DFT results

Nb2V2Si3 (space group C2/m) / r2SCAN / formation energy from the elements -0.4 eV atom⁻¹